amorphous B$_{40}$N$_{29}$H$_{31}$ (at.%, 2.009 g/cc) was studied in r2SCAN with HSE06's shift (remark: a learned potential made the glass; this method failed a lab check: refractive index), where its index of refraction at 633 nm equals 2.093.

amorphous As23Ge22Te42Se13 was studied in r²SCAN (remark: a learned potential made the glass), where its static dielectric constant ε$_0$ equals 19.7.

amorphous 77Ta$_2$O$_5$·23Al$_2$O$_3$ was studied in r2SCAN with HSE06's shift (remark: a learned potential made the glass), where its theoretical Tauc gap equals 4.80 eV and its index of refraction at 633 nm equals 2.009.

amorphous 38.4TiO$_2$·17.2Nb$_2$O$_5$·15.2Ga$_2$O$_3$·29.1PbO was studied in r2SCAN with HSE06's shift (remark: a learned potential made the glass), where its theoretical Tauc gap equals 3.86 eV and its index of refraction at 633 nm equals 2.199.

amorphous 84.4SiO$_2$·12.1Al$_2$O$_3$·3.5P$_2$O$_5$ was studied in r2SCAN+rVV10 (remark: a learned potential made the glass), where its density (d) equals 2.385 g cm⁻³, its Young's modulus E equals 74.1 GPa, its cation coordination number (mean) equals 4.02, its average bond length equals 1.641 Å and its E$_{form}$ equals -2.95 eV/atom.

Within r²SCAN, amorphous Si56Mg32Y12 oxide (remark: a learned potential made the glass) is found to have a static dielectric constant ε$_0$ of 7.20.

Within r²SCAN, amorphous 25.8Al$_2$O$_3$·34MgO·22.6HfO$_2$·17.6SiO$_2$ (remark: a learned potential made the glass) is found to have a static dielectric constant ε$_0$ of 9.65.

Within r2SCAN+rVV10, amorphous Sn63Al37 oxide (remark: a learned potential made the glass) is found to have a density (d) of 5.582 g cm⁻³, a Young's modulus E of 137 GPa, a cation coordination number (mean) of 5.45, an average bond length of 1.987 Å and an E$_{form}$ of -2.22 eV/atom.

amorphous 50.4Al$_2$O$_3$·49.6WO$_3$ was studied in r2SCAN with HSE06's shift (remark: a learned potential made the glass), where its theoretical Tauc gap equals 4.36 eV and its index of refraction at 633 nm equals 1.788.

Within r²SCAN, amorphous In38Sn35Zn27 oxide (remark: a learned potential made the glass) is found to have a static dielectric constant ε$_0$ of 14.9.

Within r2SCAN+rVV10, amorphous Zr68Ta32 oxide (remark: a learned potential made the glass) is found to have a density (d) of 6.499 g cm⁻³, a Young's modulus E of 134 GPa, a cation coordination number (mean) of 6.37, an average bond length of 2.093 Å and an E$_{form}$ of -3.44 eV/atom.

Within r2SCAN+rVV10, amorphous Si$_{54}$C$_{15}$N$_{31}$ (2.881 g/cc) (remark: a learned potential made the glass) is found to have a Young's modulus E of 241 GPa, an average bond length of 1.911 Å, an E$_{form}$ of -0.438 eV/atom and a pressure of -2.5 GPa.

amorphous Sn57Ge25Zn10Al8 oxide was studied in r2SCAN+rVV10 (remark: a learned potential made the glass), where its density (d) equals 5.742 g cm⁻³, its Young's modulus E equals 111 GPa, its cation coordination number (mean) equals 5.32, its average bond length equals 1.986 Å and its E$_{form}$ equals -1.81 eV/atom.

Within r²SCAN, amorphous Si49Ca29Al22 oxynitride with 33% N (remark: a learned potential made the glass) is found to have a static dielectric constant ε$_0$ of 9.53.

amorphous Si$_{31}$C$_{43}$H$_{26}$ (at.%, 1.889 g/cc) was studied in r2SCAN+rVV10 (remark: a learned potential made the glass), where its Young's modulus E equals 114 GPa, its average bond length equals 1.882 Å, its E$_{form}$ equals 0.128 eV/atom and its pressure equals -4.0 GPa.

Within r²SCAN, amorphous 30.7Y$_2$O$_3$·47.1ZrO$_2$·22.2HfO$_2$ (remark: a learned potential made the glass) is found to have a static dielectric constant ε$_0$ of 20.6.